Calculated properties

When Sr₄TeSe₃ (I4/mmm) is calculated with PBEsol, the energy relative to the ordered P4/mmm structure is 2.238 meV atom⁻¹ and the direction-averaged hole mass m_h (harmonic mean) is 0.376 m_e.